DFT results

rhombohedral Mg₂Hf₂Pt₃ (space group R3̄m) / r2SCAN / Hf 5d orbital occupancy per atom 3.1 / hafnium 5d band centre (filled states only, Fermi level at zero) -3.45 eV / Pt 5d orbital occupancy per atom 9.0 / platinum 5d band centre (filled states only, Fermi level at zero) -4.26 eV
rossite (CaV₂O₆·4H₂O) / HSE06 / calculated band-gap energy 4.58 eV